DFT results

We ran r2SCAN+rVV10 on moncheite (platinum ditelluride) and found that its density of states within about 0.2 eV of the Fermi energy is 0.383 states/eV per atom and its Fermi velocity averaged over the Fermi surface is 5.566 10⁵ m/s.

When ordered Sn0.125Ge0.875 (Cm) (external pressure of 0.5 GPa) is calculated with DFT (PBE), the density of states within about 0.2 eV of the Fermi energy is 0.039 states/eV per atom.

Measurements on unstrained MnSn2 (tetragonal, I4/mcm) find an ordered moment of 2.3 μB (for Mn, neutron diffraction). When manganese distannide (I4/mcm) (ε_biax = -1.5% in the (100) plane) is calculated with LAK, the density of states within about 0.2 eV of the Fermi energy is 0.417 states/eV per atom, the spin polarization near the Fermi level is -16.74 % and the largest local magnetic moment (spin contribution) is 2.963 μB.

When an isolated sheet of NaTa2S4 is calculated with revPBE, the density of states within about 0.2 eV of the Fermi energy is 0.349 states/eV per atom.

When Zr5C2O3 (R-3m) (on the lattice of Zr5C2N3) is calculated with WC, the density of states within about 0.2 eV of the Fermi energy is 0.415 states/eV per atom.

We ran r2SCAN meta-GGA on beta′-AgZn (ε_biax = +2% in the (001) plane) and found that its density of states within about 0.2 eV of the Fermi energy is 0.235 states/eV per atom, its Fermi velocity averaged over the Fermi surface is 14.69 10⁵ m/s, its E(ε) − E(0) is 3.050 meV/atom and its mean in-plane stress σ_∥ (positive = tensile) is 2.021 GPa.

We ran SCAN on MoRu2Ir2Al4 (P3m1) (uniaxial strain ∥ [0001]: -1.5%) and found that its density of states within about 0.2 eV of the Fermi energy is 0.739 states/eV per atom, its E(ε) − E(0) is 1.336 meV/atom and its uniaxial stress (+ tensile, − compressive) is -1.514 GPa.

We ran DFT (PBE) on Ti2MoVSi4 (Pmm2) (-3% biaxial strain in the (010) plane) and found that its density of states within about 0.2 eV of the Fermi energy is 0.570 states/eV per atom, its E(ε) − E(0) is 21.36 meV/atom and its mean in-plane stress σ_∥ (positive = tensile) is -8.355 GPa.

We ran TPSS on Sr2HfNbO6 (P4/mmm) (uniaxial strain ∥ [110]: +2.25%) and found that its density of states within about 0.2 eV of the Fermi energy is 0.250 states/eV per atom.

We ran revTPSS on Mn2PI (P3m1) and found that its density of states within about 0.2 eV of the Fermi energy is 0.385 states/eV per atom, its Fermi velocity averaged over the Fermi surface is 2.027 10⁵ m/s and its largest local magnetic moment (spin contribution) is 3.680 μB.

We ran DFT (PBE) on RuIr (Pm-3m) and found that its density of states within about 0.2 eV of the Fermi energy is 1.803 states/eV per atom, its Fermi velocity averaged over the Fermi surface is 3.421 10⁵ m/s, its spin polarization near the Fermi level is 5.92 % and its largest local magnetic moment (spin contribution) is 0.577 μB.

We ran DFT (PBEsol) on HfVS4 (R-3m) and found that its density of states within about 0.2 eV of the Fermi energy is 0.470 states/eV per atom, its spin polarization near the Fermi level is 65.89 % and its largest local magnetic moment (spin contribution) is 1.506 μB.

We ran DFT (PBEsol) on Cu2AgF3 (P-3m1) (remark: doubtful) and found that its density of states within about 0.2 eV of the Fermi energy is 0.637 states/eV per atom and its spin polarization near the Fermi level is -63.00 %.

We ran DFT (PBEsol) on Si2CGe (Pmm2) (sheared by +4.5% between the [100] and [001] axes) and found that its density of states within about 0.2 eV of the Fermi energy is 0.150 states/eV per atom, its Fermi velocity averaged over the Fermi surface is 4.766 10⁵ m/s, its E(ε) − E(0) is 8.405 meV/atom and its shear stress τ is 3.824 GPa.

We ran DFT (PBE) on HfMoNb2Si4 (Pmmm) (external pressure of 20 GPa) and found that its density of states within about 0.2 eV of the Fermi energy is 0.510 states/eV per atom.

We ran DFT (PBE) on ordered Mo0.5W0.5 (Pm-3m) (with the lattice vectors of NbW) and found that its density of states within about 0.2 eV of the Fermi energy is 0.565 states/eV per atom, its modulus of rigidity (Hill average) is 110.2 GPa, its Hill-averaged Young's modulus is 282.6 GPa, its elastic modulus C11 is 395.3 GPa, its elastic modulus C12 is 126.0 GPa and its elastic modulus C44 is 96.41 GPa.

When α-nickel monosulfide (P63/mmc) is calculated with DFT (PBEsol), the density of states within about 0.2 eV of the Fermi energy is 0.621 states/eV per atom.

We ran DFT (PBEsol) on VWSi4 (Cmmm) (+1% axial strain along [100] at fixed cross-section) and found that its density of states within about 0.2 eV of the Fermi energy is 0.330 states/eV per atom, its E(ε) − E(0) is 1.767 meV/atom and its uniaxial stress (+ tensile, − compressive) is 4.434 GPa.

When PdNiSn2 (P21/m) is calculated with DFT-LDA, the density of states within about 0.2 eV of the Fermi energy is 0.356 states/eV per atom.

When Ag2CuAl (P4/mmm) (external pressure of 4 GPa) is calculated with DFT (PBE), the density of states within about 0.2 eV of the Fermi energy is 0.281 states/eV per atom and the Fermi velocity averaged over the Fermi surface is 11.05 10⁵ m/s.

We ran DFT-LDA on Ti3Co3Ge2Si (P-6) (+3.6% axial strain along [1-100] at fixed cross-section) and found that its density of states within about 0.2 eV of the Fermi energy is 0.854 states/eV per atom.

We ran DFT (PBE) on IrCoNiSi6 (I4mm) (external pressure of 12 GPa) and found that its density of states within about 0.2 eV of the Fermi energy is 0.278 states/eV per atom.

When Ni2InBi (Pmn21) is calculated with DFT (PBEsol), the density of states within about 0.2 eV of the Fermi energy is 0.599 states/eV per atom.

We ran DFT (PBEsol) on Nb3CN2 (P-3m1) (ε_biax = -2.4% in the (0001) plane) and found that its density of states within about 0.2 eV of the Fermi energy is 0.430 states/eV per atom, its E(ε) − E(0) is 19.27 meV/atom and its mean in-plane stress σ_∥ (positive = tensile) is -12.18 GPa.